DFT results

| compound | space group | functional | remark | Seebeck coefficient S (undoped, DOS scattering, 600 K) [uV/K] | Seebeck coefficient S (undoped, DOS scattering, 900 K) [uV/K] |
|---|---|---|---|---|---|
| monoclinic P4Ru | - | r2SCAN + SOC | The undoped crystal's own electrons and holes change the coefficient by 10 μV/K or more up to 10¹⁹ per cm³ at 900 K, and the second set's often at heavier doping and lower temperature too. Those values hang on the gap, and on giving electrons and holes the same relaxation time. r2SCAN usually makes a gap too narrow. HSE06 gives these bands a gap of 1.49 eV | 342 | 206 |
| Ba2S2SnTe2 | P2_1/m | HSE06 + SOC | - | -395 | -341 |